1. YAuO₂ [#194]: DFT (r2SCAN) volume 16.5 Å³/atom
2. NaCN [#44]: hybrid DFT (HSE06) computed band gap 7.11 eV
3. Chevrel phase InMo₆S₈: DFT (r2SCAN) root-mean-square Fermi velocity 2.03 10⁵ m/s, ratio of the highest to the lowest plasma frequency 1.36
4. BiI₂Br [#62]: hybrid DFT (HSE06) computed least direct gap 2.41 eV
5. Ba3SrPb3Si [Imm2]: linear response in r2SCAN electron-phonon coupling λ in r2SCAN 0.20
6. Ge₇Sb₂Se₁₀ [#166]: rev-vdW-DF2 computed band gap 0.00 eV
7. SrC₄O₄ [#140]: DFT (r2SCAN) formation energy -1.26 eV/atom
8. CsHgScTe₃ [#63]: DFT (r2SCAN) magnetic moment 0.00 μB/atom